Simulation summary

Formula  Space group  System  expt.  Functional  Remark  Net magnetic moment [μB per atom]
Cs2KCuF6  Fm-3m  -2.4% biaxial strain in the (111) plane, other dimensions held  -  AK13  -  0.20
rhombohedral BaSr2Mn2O8  R3m, #160  -  -  GGA-PBEsol  -  0.31
HgMn3Se3Te  P3m1  -  -  LDA  not the ground state  1.86
tetragonal PrTeF  P4/nmm, #129  -  -  WC  -  0.67
tetragonal CoPd3  P4/mmm, #123  (001) in-plane biaxial strain of +1%  unstrained CoPd3 (phase not stated): saturation moment per atom 0.85 μB (extrapolated to 0 K and infinite field, magnetic induction)  r²SCAN  -  0.75
rhombohedral MnHfF6  R-3, #148  -  -  rev-vdW-DF2  -  0.62
awaruite (Ni3Fe)  -  ε_[110] = -2%, uniaxial  unstrained Fe0.25Ni0.75 (Pm-3m): saturation moment per atom 1.22 μB (single crystal, 300 K, atomically ordered, volume magnetization)  PBEsol+SOC  -  1.17
Ti3Cu4  I4/mmm  -2% biaxial strain in the (001) plane  -  GGA-PBEsol  -  0.05